Calculated properties

## ordered WGe0.8Si1.2 (Cm), (001) plane strained biaxially by -2%
DFT-PBEsol results
mean atomic volume: 14 Å^3/atom

## Al5As6In (P31m)
DFT-PBEsol results
static ε_r: 12